First-principles data

crystal & system & theory & remark & mean initial-state O 1s binding-energy shift (relative to the same atoms without the defect) [eV] \\
\hline
a-InGaZnO4 (cooling rate 270 K/ps) & 11 O atoms (those within 4 Å of the defect) at an O vacancy (charge 0; the missing O was bonded to 2 In and 1 Ga; nearest metals Ga at 1.6 Å, In at 1.7 Å, In at 2.5 Å, In at 3.5 Å and In at 3.5 Å) & r2SCAN & not checked against measurements; a learned potential made the glass & 0.02 \\